Simulation summary

Sr2Pd3PtIn4 (P-4m2) was studied in DFT-r2SCAN, where its unscreened Drude ħω_p equals 4.69 eV, its lowest bare plasma energy over all polarisations equals 3.33 eV, its ħω of the lowest plasmon equals 10.44 eV, its −Re(ε)/Im(ε) at a wavelength of 633 nm equals 1.1, its solar absorptance α_s (opaque) equals 30 % and its daylight transmittance of a 10 nm film equals 41 %.
Within DFT-r2SCAN, Ti2CuAl3 (R-3m) is found to have a Ti 3d partial density of states at the Fermi level per eV per Ti atom of 0.81, a Cu 3d partial density of states at the Fermi level per eV per Cu atom of 0.072 and an Al 3p partial density of states at the Fermi level per eV per Al atom of 0.14.
Within DFT-r2SCAN, NbVNi6 (No. 25) is found to have a Bader partial charge averaged over Nb sites of 1.27 e, a Bader partial charge averaged over V sites of 1.17 e and a Bader partial charge averaged over Ni sites of -0.41 e.
CaPdZnAl (No. 160) was studied in DFT-r2SCAN, where its N(E_F) equals 0.46 per eV per atom.